formula & case & method & remark & energy relative to the rutile phase [meV per formula unit] \\
\hline
anatase TiO2 with 1 Sc for Ti and 1 F for O in 16 formula units & lowest arrangement found, stress-free & DFT-LDA & the same calculation in r2SCAN+rVV10 missed its lab check; these methods wrongly put other TiO2 phases below rutile & -20.3 \\
brookite TiO2 with 1 Pb for Ti and 1 O vacancy in 16 formula units & lowest arrangement found, stress-free & DFT-LDA & the same calculation in r2SCAN+rVV10 missed its lab check; the rutile cell is partly reconstructed; the rutile cell can't hold a distortion that may lower it; the brookite cell is partly reconstructed; these methods wrongly put other TiO2 phases below rutile; the brookite cell's phonons weren't tested & -57.0 \\
anatase TiO$_{2}$:La,V (1 La and 1 V at Ti sites, 8-formula-unit cell) & fully optimized lattice, most stable atomic arrangement found & HSE06 on r²SCAN+rVV10 geometries & the same calculation in r2SCAN+rVV10 missed its lab check; the rutile cell is partly reconstructed; these methods wrongly put other TiO2 phases below rutile & -83.5 \\
Be/Ta co-substituted anatase TiO$_{2}$ with 1 Be and 2 Ta on the Ti sublattice per 16 f.u. & fully optimized lattice, most stable atomic arrangement found & DFT (PBEsol) & the same calculation in r2SCAN+rVV10 missed its lab check; the rutile cell is partly reconstructed; the rutile cell can't hold a distortion that may lower it; these methods wrongly put other TiO2 phases below rutile & -13.8 \\
anatase TiO2 with 1 Zn for Ti and 2 F for O in 8 formula units & lowest arrangement found, stress-free & r²SCAN+rVV10 & this method missed its lab check; these methods wrongly put other TiO2 phases below rutile & 66.7 \\
Hf-substituted brookite TiO$_{2}$ (2 Hf replacing Ti per 8 formula units) & single quasi-random supercell, zero stress & HSE06 on r²SCAN+rVV10 geometries & the same calculation in r2SCAN+rVV10 missed its lab check; these methods wrongly put other TiO2 phases below rutile; the brookite cell's phonons weren't tested & -48.5 \\
TiO$_{2}$ in the α-PbO$_{2}$ structure with 2 Ti replaced by Nd and 1 oxygen vacancy in a cell of 16 formula units & fully optimized lattice, most stable atomic arrangement found & DFT (PBEsol) & the same calculation in r2SCAN+rVV10 missed its lab check; the rutile cell is partly reconstructed; the rutile cell can't hold a distortion that may lower it; the α-PbO2-type cell is partly reconstructed; these methods wrongly put other TiO2 phases below rutile; the α-PbO2-type cell's phonons weren't tested & -88.3 \\
TiO$_{2}$ in the α-PbO$_{2}$ structure with 2 Ti replaced by Er and 1 oxygen vacancy in a cell of 12 formula units & fully optimized lattice, most stable atomic arrangement found & DFT-LDA & the same calculation in r2SCAN+rVV10 missed its lab check; the rutile cell can't hold a distortion that may lower it; the α-PbO2-type cell is partly reconstructed; these methods wrongly put other TiO2 phases below rutile; the α-PbO2-type cell's phonons weren't tested & -83.8 \\
baddeleyite-type TiO2 with 5 Hf for Ti in 8 formula units & one quasi-random cell, stress-free & DFT (PBEsol) & not checked against measurements; these methods wrongly put other TiO2 phases below rutile; the baddeleyite-type cell's phonons weren't tested & -83.8 \\
In/W-substituted TiO$_{2}$ with the α-PbO$_{2}$ crystal structure (2 Ti-site In and 1 Ti-site W per 8 f.u.) & fully optimized lattice, most stable atomic arrangement found & DFT (PBEsol) & the same calculation in r2SCAN+rVV10 missed its lab check; these methods wrongly put other TiO2 phases below rutile; the α-PbO2-type cell's phonons weren't tested & -73.7 \\
anatase polymorph of TiO$_{2}$ with substitution of 1 Ti by Nd and 1 O by F in every 8 formula units & fully optimized lattice, most stable atomic arrangement found & r²SCAN+rVV10 & this method missed its lab check; the rutile cell is partly reconstructed; these methods wrongly put other TiO2 phases below rutile & -49.7 \\
Zr-doped anatase TiO$_{2}$ (6 Zr replacing Ti per 8 f.u.) & single quasi-random supercell, zero stress & HSE06 on r²SCAN+rVV10 geometries & the same calculation in r2SCAN+rVV10 missed its lab check; these methods wrongly put other TiO2 phases below rutile & -91.0 \\
anatase polymorph of TiO$_{2}$ with substitution of 2 Ti by Al and 2 O by F in every 8 formula units & fully optimized lattice, most stable atomic arrangement found & r²SCAN+rVV10 & this method missed its lab check; these methods wrongly put other TiO2 phases below rutile & 54.3 \\
anatase TiO2 with 1 N for O and 1 F for O in 16 formula units & lowest arrangement found, stress-free & DFT-LDA & the same calculation in r2SCAN+rVV10 missed its lab check; these methods wrongly put other TiO2 phases below rutile & -31.1 \\
α-PbO2-type TiO2 with 1 Ta for Ti and 1 N for O in 16 formula units & lowest arrangement found, stress-free & r²SCAN+rVV10 & this method missed its lab check; these methods wrongly put other TiO2 phases below rutile; the α-PbO2-type cell's phonons weren't tested & -26.1 \\